## triclinic copper(II) tungstate
MS-PBEl results
electronic density of states near the Fermi level (within about 0.4 eV): 0.348 states/eV per atom